Computed values

r2SCAN+rVV10 gives the lanthanum yttrium hafnium selenide LaYHfSe5 (space group #19) a D_calc of 6.97 g cm⁻³, a formation energy ΔE_cp relative to the most competing phases of 22 meV/atom and an atomisation energy per atom of 5.59 eV/atom. r2SCAN+U gives Cu5MnGa6O13 (space group P-6m2) a volume of 11.0 A^3/atom. r2SCAN meta-GGA gives intermetallic MnFe3Al8 (space group #21) a largest local moment of 2.74 μB, a saturation magnetization of 0.07 T and a magnitude of the spin polarization at the Fermi level of 88 %. r2SCAN meta-GGA gives the calcium molybdenum phosphide CaMo3P (space group #187) a total magnetic moment per atom of 0.00 Bohr magnetons per atom. r2SCAN meta-GGA predicts that VNbTi4Sr5KN12 (space group #99) has a total magnetic moment per atom of 0.00 Bohr magnetons per atom. r2SCAN+rVV10 gives Zn3ZrS5 (space group P3m1) (no spin) an E_f of -1.21 eV/atom. r2SCAN meta-GGA gives a (114)-oriented surface of manganese palladium copper nitride Mn4Pd2Cu2N (space group #139) a surface energy γ of 1.64 J m⁻². r2SCAN meta-GGA predicts that RbFeSiO4 (space group Cm) has an E_f of -2.39 eV/atom. r2SCAN meta-GGA gives the niobium germanide Nb3Ge5 (space group #144) a calculated E_gap of 0.00 eV. DFT (PBEsol) gives intermetallic Co2Rh4Be3Al2 (space group #139) an E_f of -0.65 eV/atom. r2SCAN+rVV10 gives Ti3S4F (space group #14) a D_calc of 3.56 g cm⁻³, a formation energy ΔE_cp relative to the most competing phases of 108 meV/atom and an atomisation energy per atom of 5.39 eV/atom. r2SCAN meta-GGA predicts that the barium gallium oxide Ba2GaO3 (space group #2) has a D_calc of 5.38 g cm⁻³, a formation energy ΔE_cp relative to the most competing phases of 70 meV/atom and an atomisation energy per atom of 5.05 eV/atom. r2SCAN+rVV10 predicts that a (100)-oriented surface of AgSbTe (space group #14) has a surface energy γ of 0.33 J m⁻². r2SCAN meta-GGA gives Os2FeAl (space group P-3m1) a total magnetic moment per atom of 0.00 Bohr magnetons per atom. r2SCAN+U gives the gallium molybdenum oxide Ga3MoO6 (space group #11) a total magnetic moment per atom of 0.00 Bohr magnetons per atom. r2SCAN meta-GGA gives the strontium cobalt molybdenum nitride SrCoMoN3 (space group #2) a D_calc of 5.25 g cm⁻³, a formation energy ΔE_cp relative to the most competing phases of 86 meV/atom and an atomisation energy per atom of 5.00 eV/atom.